First-principles data

Zn2Ga2Bi [I4/mmm] by r²SCAN -> n(Bi 6s) per atom summed over filled states 1.9, occupied Bi 6s band center relative to the Fermi level -10.85 eV, n(Bi 6p) per atom summed over filled states 3.4, occupied Bi 6p band center relative to the Fermi level -2.92 eV
Hf2TiTe4 [C2/m] by r²SCAN+rVV10 -> n(Hf 5d) per atom summed over filled states 3.1, occupied Hf 5d band center relative to the Fermi level -2.87 eV, n(Ti 3d) per atom summed over filled states 3.0, occupied Ti 3d band center relative to the Fermi level -1.61 eV, n(Te 5s) per atom summed over filled states 1.7, occupied Te 5s band center relative to the Fermi level -12.07 eV